Simulation summary

A primary Al recoil in AlF₃ (α-AlF₃, coordination 6 (F), 176-atom cell at 0 K, knock-on direction ≈3° from [0001] and 52° from the nearest bonded neighbour, miss distance 1.4 Å to the F atom 1.1 Å ahead, single run with 9.09 eV recoil energy) was studied in r²SCAN molecular dynamics, where its instantaneous KE of the primary recoil (t = 4.09 fs) equals 7.84 eV, its instantaneous KE of the primary recoil (t = 5.49 fs) equals 6.99 eV, its instantaneous KE of the primary recoil (t = 8.33 fs) equals 5.12 eV, its instantaneous KE of the primary recoil (t = 11.43 fs) equals 3.46 eV, its instantaneous KE of the primary recoil (t = 17.04 fs) equals 1.74 eV and its instantaneous KE of the primary recoil (t = 24.65 fs) equals 0.75 eV.